Relaxed structures from a DFT study of the step Br* + H* → HBr(g) (at the two atoms of one dimer (Si-Br and Si-H)) on otherwise clean Si(001)-2×1

They can include metastable forms, forms that only their symmetry keeps from distorting, and reference structures, such as a clean host or a free molecule. Many lattices were held, and may come from another functional. Learned potentials proposed many of the starting structures, and made any amorphous part.

A slab (1 Br, 33 H and 112 Si atoms), relaxed in r2SCAN+rVV10 with the first 64 atoms held:
146
Lattice="15.3748 0 0 0 15.3748 0 0 0 21" pbc="T T F"
H 1.922 0.789 4.75
H 5.766 0.789 4.75
H 9.609 0.789 4.75
H 13.453 0.789 4.75
H 1.922 3.055 4.75
H 5.766 3.055 4.75
H 9.609 3.055 4.75
H 13.453 3.055 4.75
H 1.922 4.633 4.75
H 5.766 4.633 4.75
H 9.609 4.633 4.75
H 13.453 4.633 4.75
H 1.922 6.899 4.75
H 5.766 6.899 4.75
H 9.609 6.899 4.75
H 13.453 6.899 4.75
H 1.922 8.476 4.75
H 5.766 8.476 4.75
H 9.609 8.476 4.75
H 13.453 8.476 4.75
H 1.922 10.742 4.75
H 5.766 10.742 4.75
H 9.609 10.742 4.75
H 13.453 10.742 4.75
H 1.922 12.32 4.75
H 5.766 12.32 4.75
H 9.609 12.32 4.75
H 13.453 12.32 4.75
H 1.922 14.586 4.75
H 5.766 14.586 4.75
H 9.609 14.586 4.75
H 13.453 14.586 4.75
Si 1.922 1.922 5.718
Si 5.766 1.922 5.718
Si 9.609 1.922 5.718
Si 13.453 1.922 5.718
Si 1.922 5.766 5.718
Si 5.766 5.766 5.718
Si 9.609 5.766 5.718
Si 13.453 5.766 5.718
Si 1.922 9.609 5.718
Si 5.766 9.609 5.718
Si 9.609 9.609 5.718
Si 13.453 9.609 5.718
Si 1.922 13.453 5.718
Si 5.766 13.453 5.718
Si 9.609 13.453 5.718
Si 13.453 13.453 5.718
Si 0 1.922 7.077
Si 3.844 1.922 7.077
Si 7.687 1.922 7.077
Si 11.531 1.922 7.077
Si 0 5.766 7.077
Si 3.844 5.766 7.077
Si 7.687 5.766 7.077
Si 11.531 5.766 7.077
Si 0 9.609 7.077
Si 3.844 9.609 7.077
Si 7.687 9.609 7.077
Si 11.531 9.609 7.077
Si 0 13.453 7.077
Si 3.844 13.453 7.077
Si 7.687 13.453 7.077
Si 11.531 13.453 7.077
Si 3.907 0 8.43
Si 7.674 0 8.435
Si 11.596 0 8.43
Si 15.358 0 8.436
Si 3.861 3.843 8.433
Si 7.63 3.845 8.436
Si 11.545 3.842 8.434
Si 15.315 3.842 8.428
Si 3.905 7.687 8.429
Si 7.661 7.687 8.427
Si 11.591 7.687 8.426
Si 15.36 7.687 8.434
Si 3.861 11.532 8.433
Si 7.63 11.53 8.436
Si 11.546 11.532 8.434
Si 15.315 11.533 8.428
Si 1.954 0 9.688
Si 9.644 0 9.69
Si 1.892 3.844 9.687
Si 9.585 3.847 9.703
Si 1.953 7.688 9.69
Si 9.63 7.688 9.67
Si 1.892 11.531 9.687
Si 9.585 11.527 9.703
Si 5.794 0 9.888
Si 13.479 0 9.892
Si 5.738 3.845 9.888
Si 13.427 3.836 9.881
Si 5.787 7.688 9.888
Si 13.477 7.688 9.882
Si 5.737 11.53 9.888
Si 13.427 11.539 9.881
Si 1.921 1.923 11.013
Si 9.609 1.919 11.023
Si 1.923 5.764 11.014
Si 9.58 5.781 11.004
Si 1.923 9.61 11.015
Si 9.58 9.594 11.004
Si 1.921 13.453 11.012
Si 9.609 13.456 11.022
Si 5.762 1.921 11.295
Si 13.45 1.922 11.301
Si 5.765 5.764 11.295
Si 13.466 5.76 11.28
Si 5.765 9.611 11.294
Si 13.465 9.615 11.279
Si 5.763 13.454 11.295
Si 13.45 13.453 11.302
Si 3.735 1.818 12.548
Si 0.106 2.029 12.548
Si 0.108 5.654 12.547
Si 7.8 5.702 12.529
Si 11.425 5.804 12.502
Si 3.739 5.873 12.548
Si 3.739 9.503 12.548
Si 11.425 9.572 12.503
Si 0.107 9.718 12.546
Si 7.799 9.673 12.53
Si 0.106 13.345 12.548
Si 3.735 13.56 12.547
Si 11.424 1.805 12.563
Si 7.787 2.021 12.552
Si 7.788 13.353 12.551
Si 11.423 13.57 12.563
Si 0.989 0 13.282
Si 8.674 0 13.295
Si 2.853 3.847 13.284
Si 10.492 3.813 13.28
Si 0.988 7.686 13.276
Si 2.855 11.53 13.282
Si 10.491 11.563 13.28
Si 8.339 7.687 13.68
Si 10.747 7.688 13.747
Si 3.213 0.001 14.002
Si 10.901 0 14.024
Si 0.626 3.842 14.008
Si 8.28 3.863 13.972
Si 3.21 7.688 14.002
Si 0.629 11.532 14.005
Si 8.279 11.513 13.974
H 11.279 7.688 15.138
Br 7.516 7.684 15.768

A slab (1 Br, 33 H and 112 Si atoms), relaxed in rev-vdW-DF2 with the first 64 atoms held:
146
Lattice="15.3748 0 0 0 15.3748 0 0 0 21" pbc="T T F"
H 1.922 0.789 4.75
H 5.766 0.789 4.75
H 9.609 0.789 4.75
H 13.453 0.789 4.75
H 1.922 3.055 4.75
H 5.766 3.055 4.75
H 9.609 3.055 4.75
H 13.453 3.055 4.75
H 1.922 4.633 4.75
H 5.766 4.633 4.75
H 9.609 4.633 4.75
H 13.453 4.633 4.75
H 1.922 6.899 4.75
H 5.766 6.899 4.75
H 9.609 6.899 4.75
H 13.453 6.899 4.75
H 1.922 8.476 4.75
H 5.766 8.476 4.75
H 9.609 8.476 4.75
H 13.453 8.476 4.75
H 1.922 10.742 4.75
H 5.766 10.742 4.75
H 9.609 10.742 4.75
H 13.453 10.742 4.75
H 1.922 12.32 4.75
H 5.766 12.32 4.75
H 9.609 12.32 4.75
H 13.453 12.32 4.75
H 1.922 14.586 4.75
H 5.766 14.586 4.75
H 9.609 14.586 4.75
H 13.453 14.586 4.75
Si 1.922 1.922 5.718
Si 5.766 1.922 5.718
Si 9.609 1.922 5.718
Si 13.453 1.922 5.718
Si 1.922 5.766 5.718
Si 5.766 5.766 5.718
Si 9.609 5.766 5.718
Si 13.453 5.766 5.718
Si 1.922 9.609 5.718
Si 5.766 9.609 5.718
Si 9.609 9.609 5.718
Si 13.453 9.609 5.718
Si 1.922 13.453 5.718
Si 5.766 13.453 5.718
Si 9.609 13.453 5.718
Si 13.453 13.453 5.718
Si 0 1.922 7.077
Si 3.844 1.922 7.077
Si 7.687 1.922 7.077
Si 11.531 1.922 7.077
Si 0 5.766 7.077
Si 3.844 5.766 7.077
Si 7.687 5.766 7.077
Si 11.531 5.766 7.077
Si 0 9.609 7.077
Si 3.844 9.609 7.077
Si 7.687 9.609 7.077
Si 11.531 9.609 7.077
Si 0 13.453 7.077
Si 3.844 13.453 7.077
Si 7.687 13.453 7.077
Si 11.531 13.453 7.077
Si 3.908 0 8.443
Si 7.674 0 8.446
Si 11.596 0 8.443
Si 15.358 0 8.447
Si 3.862 3.843 8.445
Si 7.63 3.845 8.449
Si 11.545 3.842 8.445
Si 15.315 3.842 8.441
Si 3.906 7.687 8.443
Si 7.66 7.687 8.439
Si 11.59 7.687 8.438
Si 15.36 7.687 8.445
Si 3.862 11.532 8.444
Si 7.63 11.53 8.449
Si 11.546 11.532 8.445
Si 15.315 11.533 8.441
Si 1.952 0 9.713
Si 9.643 0 9.715
Si 1.894 3.844 9.713
Si 9.586 3.847 9.728
Si 1.952 7.688 9.716
Si 9.63 7.687 9.695
Si 1.894 11.531 9.713
Si 9.587 11.528 9.728
Si 5.795 0 9.908
Si 13.48 0 9.913
Si 5.737 3.845 9.908
Si 13.426 3.835 9.899
Si 5.788 7.688 9.909
Si 13.478 7.688 9.9
Si 5.737 11.53 9.908
Si 13.426 11.54 9.899
Si 1.92 1.923 11.05
Si 9.581 5.78 11.041
Si 9.581 9.594 11.041
Si 1.921 13.453 11.049
Si 9.608 1.918 11.061
Si 1.923 5.765 11.052
Si 1.924 9.611 11.053
Si 9.608 13.457 11.059
Si 5.762 1.922 11.322
Si 13.449 1.923 11.329
Si 5.765 5.763 11.324
Si 13.468 5.759 11.305
Si 5.766 9.612 11.323
Si 13.468 9.616 11.305
Si 5.762 13.454 11.322
Si 13.449 13.453 11.33
Si 11.432 5.801 12.544
Si 11.432 9.575 12.544
Si 3.74 1.808 12.592
Si 11.428 1.795 12.609
Si 0.1 2.038 12.593
Si 7.78 2.031 12.597
Si 0.103 5.645 12.592
Si 7.797 5.69 12.574
Si 3.744 5.883 12.595
Si 3.745 9.493 12.594
Si 0.102 9.728 12.592
Si 7.797 9.686 12.574
Si 0.101 13.335 12.592
Si 7.781 13.343 12.596
Si 3.74 13.569 12.592
Si 11.427 13.581 12.608
Si 0.991 -0.001 13.326
Si 8.674 0 13.342
Si 2.852 3.846 13.33
Si 10.485 3.807 13.33
Si 0.99 7.686 13.322
Si 2.853 11.53 13.329
Si 10.484 11.569 13.33
Si 8.336 7.688 13.718
Si 10.752 7.688 13.798
Si 3.23 0.001 14.092
Si 10.918 0 14.114
Si 0.609 3.842 14.098
Si 8.256 3.863 14.068
Si 3.227 7.688 14.094
Si 0.611 11.532 14.096
Si 8.255 11.512 14.068
H 11.289 7.688 15.201
Br 7.507 7.689 15.83

A slab (1 Br, 33 H and 112 Si atoms), relaxed in PBEsol with the first 64 atoms held:
146
Lattice="15.3748 0 0 0 15.3748 0 0 0 21" pbc="T T F"
H 1.922 0.789 4.75
H 5.766 0.789 4.75
H 9.609 0.789 4.75
H 13.453 0.789 4.75
H 1.922 3.055 4.75
H 5.766 3.055 4.75
H 9.609 3.055 4.75
H 13.453 3.055 4.75
H 1.922 4.633 4.75
H 5.766 4.633 4.75
H 9.609 4.633 4.75
H 13.453 4.633 4.75
H 1.922 6.899 4.75
H 5.766 6.899 4.75
H 9.609 6.899 4.75
H 13.453 6.899 4.75
H 1.922 8.476 4.75
H 5.766 8.476 4.75
H 9.609 8.476 4.75
H 13.453 8.476 4.75
H 1.922 10.742 4.75
H 5.766 10.742 4.75
H 9.609 10.742 4.75
H 13.453 10.742 4.75
H 1.922 12.32 4.75
H 5.766 12.32 4.75
H 9.609 12.32 4.75
H 13.453 12.32 4.75
H 1.922 14.586 4.75
H 5.766 14.586 4.75
H 9.609 14.586 4.75
H 13.453 14.586 4.75
Si 1.922 1.922 5.718
Si 5.766 1.922 5.718
Si 9.609 1.922 5.718
Si 13.453 1.922 5.718
Si 1.922 5.766 5.718
Si 5.766 5.766 5.718
Si 9.609 5.766 5.718
Si 13.453 5.766 5.718
Si 1.922 9.609 5.718
Si 5.766 9.609 5.718
Si 9.609 9.609 5.718
Si 13.453 9.609 5.718
Si 1.922 13.453 5.718
Si 5.766 13.453 5.718
Si 9.609 13.453 5.718
Si 13.453 13.453 5.718
Si 0 1.922 7.077
Si 3.844 1.922 7.077
Si 7.687 1.922 7.077
Si 11.531 1.922 7.077
Si 0 5.766 7.077
Si 3.844 5.766 7.077
Si 7.687 5.766 7.077
Si 11.531 5.766 7.077
Si 0 9.609 7.077
Si 3.844 9.609 7.077
Si 7.687 9.609 7.077
Si 11.531 9.609 7.077
Si 0 13.453 7.077
Si 3.844 13.453 7.077
Si 7.687 13.453 7.077
Si 11.531 13.453 7.077
Si 3.914 0 8.43
Si 7.675 0 8.434
Si 11.602 0 8.431
Si 15.359 0 8.435
Si 3.861 3.843 8.432
Si 7.626 3.845 8.437
Si 11.544 3.843 8.434
Si 15.309 3.842 8.428
Si 3.911 7.687 8.43
Si 7.66 7.687 8.425
Si 11.596 7.687 8.426
Si 15.361 7.687 8.433
Si 3.862 11.532 8.432
Si 7.626 11.53 8.437
Si 11.544 11.532 8.434
Si 15.309 11.533 8.428
Si 1.956 0.001 9.687
Si 9.647 0 9.688
Si 1.89 3.843 9.686
Si 9.582 3.848 9.705
Si 1.955 7.688 9.689
Si 9.631 7.687 9.668
Si 1.891 11.531 9.686
Si 9.582 11.526 9.705
Si 5.798 0 9.888
Si 13.484 0 9.893
Si 5.734 3.844 9.889
Si 13.423 3.835 9.88
Si 5.791 7.687 9.89
Si 13.481 7.688 9.881
Si 5.734 11.53 9.889
Si 13.423 11.54 9.88
Si 1.92 1.923 11.016
Si 9.608 1.917 11.027
Si 1.921 5.764 11.016
Si 9.58 5.782 11.008
Si 1.922 9.611 11.017
Si 9.58 9.592 11.009
Si 1.92 13.453 11.015
Si 9.607 13.457 11.025
Si 5.761 1.921 11.291
Si 13.449 1.922 11.298
Si 5.766 5.763 11.293
Si 13.47 5.759 11.274
Si 5.766 9.611 11.292
Si 13.47 9.616 11.273
Si 5.762 13.454 11.291
Si 13.449 13.453 11.299
Si 3.738 1.801 12.546
Si 0.102 2.045 12.547
Si 0.106 5.637 12.547
Si 7.798 5.686 12.533
Si 11.433 5.805 12.496
Si 3.741 5.889 12.544
Si 3.742 9.487 12.544
Si 11.433 9.571 12.497
Si 0.105 9.735 12.546
Si 7.798 9.688 12.534
Si 0.103 13.328 12.546
Si 3.737 13.577 12.545
Si 11.426 1.786 12.562
Si 7.782 2.037 12.551
Si 7.783 13.336 12.551
Si 11.425 13.59 12.561
Si 1.005 -0.001 13.233
Si 2.837 3.846 13.235
Si 10.47 3.804 13.229
Si 1.004 7.686 13.229
Si 2.839 11.53 13.234
Si 10.469 11.572 13.229
Si 8.689 -0.001 13.251
Si 8.338 7.687 13.67
Si 10.741 7.688 13.736
Si 3.212 0.001 14.029
Si 0.627 3.841 14.035
Si 8.275 3.862 14.002
Si 3.211 7.688 14.025
Si 0.629 11.532 14.032
Si 8.274 11.512 14.004
Si 10.901 0 14.051
H 11.272 7.688 15.143
Br 7.563 7.684 15.783
